First-principles data

| compound | system | functional | remark | (2+/0) defect level above the top of the valence band [eV] |
|---|---|---|---|---|
| a-O$_{60}$Zn$_{20}$Sn$_{20}$ | Ge replacing Zn, mean of the individual site values | DFT-r2SCAN | the same calculation in HSE06 failed its lab check; a learned potential made the glass | 1.73 |